DFT-HSE06 predicts that fluorine replacing oxygen next to aluminum replacing tin (F_O–Al_Sn) in cassiterite (stannic oxide) (charge +1, spin 1/2, about Cs symmetry, nucleus: Sn with 6 O at 2.05 to 2.11 Å, 4.62 Å from the atom with the most spin, mean of 2 alike) (remark: the isotropic part lacks core polarization) has a principal ¹¹⁹Sn hyperfine coupling constant of smallest magnitude of 25.9 MHz, an intermediate-magnitude principal component of the tin-119 hyperfine interaction of 31.2 MHz and a largest-magnitude principal value of the ¹¹⁹Sn hyperfine tensor of 31.4 MHz.